Calculated properties

Task: estimate the PBEsol on HSE06 geometries result for P on Ga's site in zinc-blende GaP (F-43m) (charge +1, spin 1/2, about C3v symmetry, nucleus: P with 4 P at 2.25 to 2.57 Å, part of the defect, 2.57 Å from the atom with the most spin) (remark: the isotropic part lacks core polarization; in a test radical the isotropic part was over 25% off the all-electron value).
Answer: isotropic hfcc a(³¹P) 2183 MHz and dipolar ³¹P hyperfine coupling T (A∥ = A$_{iso}$ + 2T) 22.0 MHz

Q: What does HSE06 give for In on P's site in zinc-blende InP (F-43m) (charge +2, spin 1, about C3v symmetry, nucleus: P with 4 In at 2.54 to 2.55 Å, 8.39 Å from the atom with the most spin, mean of 6 alike) (remark: the ground state is unsure; the isotropic part lacks core polarization)?
A: The isotropic hfcc a(³¹P) is 9.39 MHz and the dipolar ³¹P hyperfine coupling T (A∥ = A$_{iso}$ + 2T) is 2.39 MHz.